Computed values

PET-MAD-S 1.6 (machine-learned potential) predicts that Hf5Ir4Pd in No. 123 has a formation energy of -0.89 eV/atom. r²SCAN gives Cd4Ga6O12S in No. 217 a formation energy of -1.77 eV/atom. PBEsol predicts that Rb3O4F in No. 139 has a formation energy of -1.29 eV/atom. HSE06 predicts that NbCoNiCu in No. 47 has a formation energy of 0.23 eV/atom. r2SCAN+D3(BJ)-ATM+SOC predicts that ordered In0.625Al0.375P0.5Sb0.5 in No. 160 has a formation energy of -0.28 eV/atom. PET-OMAD-S (machine-learned potential) gives Sn4CdSe2Te3 in R3m a formation energy of -0.35 eV/atom. r²SCAN predicts that ScTi3Bi2P2 in No. 156 (P3m1 configuration, 26% heteroatomic pairs) (remark: doubtful: a label or description may not fit the structure that was computed) has a formation energy of -0.94 eV/atom. PET-OMAD-S (machine-learned potential) gives ScIn2Te4 in R-3m (remark: doubtful: it includes the strain energy of another functional's geometry) a formation energy of -0.56 eV/atom. HSE06 predicts that Sr4N2FBr in No. 166 has a formation energy of -1.64 eV/atom. PBEsol predicts that Y6IrS12 in No. 148 has a formation energy of -1.60 eV/atom. MACE-MPA-0 (machine-learned potential) predicts that AgAu5In2 in Pmm2 has a formation energy of -0.13 eV/atom. MACE-MPA-0 (machine-learned potential) gives ZrCoGa5 in No. 123 a formation energy of -0.44 eV/atom.